Q: What does DFT-PBE give for LaNi12Zn [#226]?
A: The magnetic moment is 0.31 μB per atom.

Q: What does WC give for an atomically thin sheet of CrNbS4?
A: The magnetic moment is 0.00 μB per atom.